DFT results

| Formula | System | Theory | Remark | Result |
|---|---|---|---|---|
| a-InGaZnO4 cooled at a rate of 270 × 10¹² K/s | O atom (bonded to 1 Ga and 2 Zn; 3.78 Å from the defect) at an O vacancy (charge +2; the missing O was bonded to 2 In and 1 Zn; nearest metals Zn at 2.0 Å, In at 2.5 Å, In at 2.6 Å, Zn at 2.8 Å and Zn at 3.0 Å) | LAK on r2SCAN geometries | such values missed their lab check; a learned potential made the glass; includes a lasting rearrangement of the glass | ¹⁷O quadrupolar coupling constant C_Q -3.44 MHz |
| a-In-Zn-O (cation ratio In:Zn = 1:1) | O atom (bonded to 1 In and 3 Zn; 3.61 Å from the defect) at interstitial H (charge -1; as a hydroxyl; nearest metals Zn at 2.5 Å, In at 2.6 Å, In at 2.7 Å, Zn at 2.8 Å and In at 2.8 Å) | r2SCAN | such values missed their lab check; a learned potential made the glass; it may ionize in a larger cell; metals trap two of the electrons, and in HSE06 such forms are almost never as stable as charge +1; includes a lasting rearrangement of the glass | ¹⁷O quadrupolar coupling constant C_Q -2.76 MHz; EFG tensor asymmetry 0.85 |
| amorphous In-Ga oxide (In:Ga = 1:1) | O atom (of a hydroxyl; neighbours In at 2.17 Å (which has 6 O), In at 2.29 Å (7 O), In at 2.31 Å (5 O); H at 0.979 Å; 0.98 Å from the defect) at interstitial H (charge -1; as a hydroxyl; nearest metals In at 2.4 Å, Ga at 2.5 Å, In at 2.5 Å, In at 2.7 Å and Ga at 3.0 Å) | r2SCAN | such values missed their lab check; a learned potential made the glass; metals trap two of the electrons, and in HSE06 such forms are almost never as stable as charge +1; includes a lasting rearrangement of the glass | ¹⁷O quadrupolar coupling constant C_Q -5.28 MHz; EFG tensor asymmetry 0.50 |
| a-In-Ga-O (cation ratio In:Ga = 1:5) | O atom (bonded to 2 In and 1 Ga; 2.99 Å from the defect) at interstitial H (charge +1; as a hydroxyl; nearest metals Ga at 2.4 Å, Ga at 2.5 Å, In at 2.5 Å, Ga at 2.8 Å and Ga at 2.9 Å) | r2SCAN | such values missed their lab check; a learned potential made the glass | ¹⁷O quadrupolar coupling constant C_Q 4.11 MHz; EFG tensor asymmetry 0.88 |
| amorphous In-Ga-Zn-O (In:Ga:Zn = 1:1:2) | O atom (neighbours Zn at 1.88 Å (which has 3 O), Zn at 1.98 Å (4 O), Zn at 2.07 Å (4 O), In at 2.17 Å (6 O); 3.48 Å from the defect) at an O vacancy holding one H (charge -1; as H on metal; the missing O was bonded to 2 In and 2 Zn; nearest metals In at 1.7 Å, Zn at 1.9 Å, Zn at 2.0 Å, Zn at 2.6 Å and Zn at 3.3 Å) | LAK on r2SCAN geometries | such values missed their lab check; a learned potential made the glass; it may ionize in a larger cell; metals trap two of the electrons, and in HSE06 such forms are almost never as stable as charge +1; includes a lasting rearrangement of the glass | ¹⁷O quadrupolar coupling constant C_Q 1.78 MHz; EFG tensor asymmetry 0.42 |
| amorphous In-Ga-Zn-O (In:Ga:Zn = 2:2:1) | O atom (bonded to 1 In, 1 Ga and 1 Zn at 1.85 to 2.05 Å), sample 6, generated by quenching, no defect introduced | HSE06 on r2SCAN geometries | such values missed their lab check; a learned potential made the glass | ¹⁷O quadrupolar coupling constant C_Q 5.38 MHz |
| amorphous In-Ga-Zn-O (In:Ga:Zn = 3:1:2) | O atom (bonded to 2 Ga and 2 Zn at 1.89 to 2.01 Å), sample 1, generated by quenching, no defect introduced | r2SCAN with semicore states | such values missed their lab check; a learned potential made the glass | ¹⁷O quadrupolar coupling constant C_Q 2.32 MHz |
| amorphous In-Ga-Zn-O (In:Ga:Zn = 4:1:1) | O atom (bonded to 2 In and 1 Ga; 1.80 Å from the defect) at an O vacancy holding one H (charge -1; as H on metal; the missing O was bonded to 2 In and 2 Ga; nearest metals Ga at 1.8 Å, Ga at 2.2 Å, In at 2.3 Å, In at 2.3 Å and Ga at 3.4 Å) | LAK on r2SCAN geometries | such values missed their lab check; a learned potential made the glass; the structure isn't a minimum in HSE06; it may ionize in a larger cell; metals trap two of the electrons, and in HSE06 such forms are almost never as stable as charge +1 | ¹⁷O quadrupolar coupling constant C_Q 5.74 MHz |